DFT results

Q: What does DFT (PBE) give for PdIr3GeSi3 [Pm] (remark: doubtful: it includes the strain energy of another functional's geometry)?
A: The formation energy is -0.58 eV per atom.

Q: What does DFT (LDA) give for ZrWSn₂Se₄S₄ [C2/m] (biaxial ε∥ = -0.75%, (100) plane) (remark: doubtful: the average over energy may be far from the value at the Fermi level itself, and can even change the other way)?
A: The density of states within about 0.4 eV of the Fermi level is 0.425 states/eV per atom.

In the lab, CuTe (Pmmn) shows a formation enthalpy of -6 kcal/mol (298 K).
Task: estimate the MACE-MPA-0 (machine-learned potential) result for CuTe [P63/mmc] (remark: doubtful: it includes the strain energy of another functional's geometry).
Answer: formation energy 0.02 eV per atom

Task: estimate the DFT (PBE) result for the Pd-Cu-Sn compound Pd₃CuSn₂ [Immm].
Answer: bulk modulus 113 GPa

Task: estimate the DFT (PBE) result for Co₃PtGeSi₃ [R3] (biaxial ε∥ = +2.4%, (0001) plane).
Answer: volume 12.6 Å³ per atom

Task: estimate the DFT (LDA) result for HgZnS₂ (mercury zinc sulfide) [R3m] (remark: without LO-TO splitting).
Answer: highest zone-center phonon frequency 336 cm⁻¹

Q: What does DFT (LDA) give for Ba₂TiSnO₆ (barium titanium tin oxide) [P4/mmm] (biaxial ε∥ = +0.5%, (001) plane)?
A: The energy relative to the unstrained cell is 0.705 meV/atom and the mean in-plane stress, positive in tension is 1.716 GPa.

Task: estimate the DFT (LDA) result for a 2D slab of Ge₂S₂TeSe (remark: doubtful).
Answer: work function 5.05 eV